* BaSrZrTiO6 in Pmmm: PBE+U (remark: doubtful: it includes the strain energy of another functional's geometry) E_mix (ref. Ba2ZrTiO6 and Sr2ZrTiO6, both P4/mmm) 2.469 meV/atom